Simulation summary

HSE06 gives an O vacancy defect near the interface of an amorphous Al₂O₃ film with a β-Ga₂O₃(2̄01) substrate (3.3 Å into β-Ga₂O₃ from interface 1, site bonded to 3 Ga) (remark: one site in one model; this method missed its lab check) a (+2/0) CTL referenced to the VBM of β-Ga₂O₃ of 3.06 eV, a transition level below conduction band of β-Ga2O3 (+2/0) of 1.13 eV, a +2/0 trap level above the valence band edge of amorphous Al₂O₃ of 2.37 eV and a trap depth below the conduction band of amorphous Al₂O₃, +2/0 transition of 3.07 eV.